First-principles data

H-Ge(100) surface (2×1, 1 H on each dimer atom), etch step (*Ge)2(*GeH)Ge(NH2) + HF(g) → (*Ge)2GeF(NH2) + *GeH2 (HF breaking the Ge-Ge dimer bond), 1.28 nm² slab model / HSE06-D3(BJ)//r2SCAN+rVV10 with a ωB97M-V cluster correction (remark: not checked against measurements) / reactant adsorption energy (negative if bound): -0.68 eV / energy change on forming the product from the separated reactants: -0.65 eV
α-cristobalite SiO₂(101) with 4.9 F atoms per nm², ligand transfer F* + BF2Cl → Cl* + BF3, which hands Cl to a top Si atom (originally bonded to 3 O and 1 F), A = 1.63 nm² per surface cell / RPBE//r2SCAN+rVV10 (remark: not checked against measurements) / adsorption energy before reaction (negative if bound): 0.16 eV / ΔE_r from isolated reactants to desorbed products: -0.03 eV / final-state energy before desorption, relative to the separated reactants: 0.11 eV / energy of the desorbed gaseous product relative to its adsorbed state: -0.15 eV
H-Si(100) surface (2×1, 1 H on each dimer atom), etch step H2O2(g) → H2O (near the surface, with no covalent bond to it) + O (on the site's neighbour Si and a further Si), with the surface's Si-Si parted (the first reaction of H2O2 near the C-Si back bond of (*Si)2(*SiH)CH; C in place of the reacting Si atom), 1.18 nm² slab model / HSE06-D3(BJ)//r2SCAN+rVV10 (remark: not checked against measurements) / reactant adsorption energy (negative if bound): -0.34 eV / energy change on forming the product from the separated reactants: -5.47 eV
fluorinated wurtzite ZnO(101̄0) with 11.9 F/nm², ligand transfer F* + WCl6 → Cl* + WFCl5, which hands Cl to a top Zn atom (originally bonded to 4 F and 1 O), A = 1.34 nm² per surface cell / r2SCAN+rVV10 (remark: not checked against measurements; the surface is metastable, as it has a lower form) / adsorption energy before reaction (negative if bound): -0.63 eV / ΔE_r from isolated reactants to desorbed products: -0.80 eV / final-state energy before desorption, relative to the separated reactants: -1.05 eV / energy of the desorbed gaseous product relative to its adsorbed state: 0.25 eV
fluorinated monoclinic HfO₂(1̄11) surface at a F coverage of 18.3 nm⁻², etch step *HfF4 + HF(g) → *HfF4-F + H (on 1 O) (HF splitting its H-F bond), site with one Hf atom initially bonded to three O (1.96, 1.98, 2.22 Å) and four F (2.01, 2.05, 2.14, 2.34 Å), 1.31 nm² surface cell / rev-vdW-DF2//r2SCAN+rVV10 (remark: not checked against measurements; the surface is metastable, as it has a lower form) / adsorption energy before reaction (negative if bound): -0.62 eV / energy of the product relative to the separated reactants: 0.70 eV
a-Si₃N₄ surface at coverages of 4.3 nm⁻² for NH₂ and 4.3 nm⁻² for NH, etch step (*N)Si(OH)3 + H2O(g) → *NH + Si(OH)4(g) (H2O breaking the last Si-N back bond, with a neighbouring group of the surface as the proton's relay; once the site has reacted with 2 H2O), reacting Si initially has nearest neighbors O at 1.63, 1.64 and 1.64 Å and N at 1.71 Å and loses its bond to the one at 1.71 Å, 1.16 nm² cell / rev-vdW-DF2//r2SCAN+rVV10 (remark: not checked against measurements; one patch of a glass that a learned potential made; one site of one small amorphous model; the surface is metastable, as it has a lower form) / reactant adsorption energy (negative if bound): -0.60 eV / ΔE on going from isolated reactants to isolated products at the preferred site among those tested: 0.54 eV
hydroxylated α-Al2O3(0001), with 15.3 bridging OH per nm², reaction O-H* + Pt(acac)2 → O-Pt(acac)* + Hacac (first ligand exchange), 1.37 nm² cell / r2SCAN+rVV10 (remark: not checked against measurements) / reactant adsorption energy (negative if bound): -1.58 eV / ΔE from infinitely separated reactants to infinitely separated products: 0.38 eV / reaction energy ΔE from non-interacting reactants to adsorbed products, desorption not included: 0.03 eV / energy change on desorption of the product molecule (adsorbed → gas): 0.36 eV